Simulation summary

GaS, atomically thin sheet, under an in-plane biaxial strain of -1.5% / HSE06@PBE / ionization energy 6.88 eV
VSeTe, atomically thin sheet, under an in-plane biaxial strain of +0.5% / GGA-PBEsol / ionization energy 5.33 eV
GeSe, atomically thin sheet / GGA-PBEsol / ionization energy 4.27 eV
InBiSe2Te, atomically thin sheet / HSE06@PBE (remark: doubtful) / ionization energy 5.99 eV
WMoO6, sheet, +1% uniaxial strain along a shortest lattice vector / revTPSS (remark: doubtful) / ionization energy 8.10 eV
In2TeSe, atomically thin sheet, under an in-plane biaxial strain of +1.5% / GGA-PBEsol (remark: doubtful) / ionization energy 5.49 eV
Sn3PbS2Se2, sheet, -1.5% biaxial strain in its plane / PBE0@PBE (remark: doubtful) / ionization energy 4.86 eV
W2MoS4Se2, sheet, -3% biaxial strain in its plane / r²SCAN (remark: doubtful) / ionization energy 5.89 eV
Sn2ZrS6, atomically thin sheet, under an in-plane biaxial strain of +1% / LAK / ionization energy 7.21 eV
SnSe, atomically thin sheet, under an in-plane biaxial strain of -0.75% / GGA-PBE / ionization energy 4.16 eV
W2SSe3, atomically thin sheet / HSE06@PBE (remark: doubtful) / ionization energy 5.55 eV
ScSnSbTe4, atomically thin sheet / GGA-PBE (remark: doubtful) / ionization energy 5.57 eV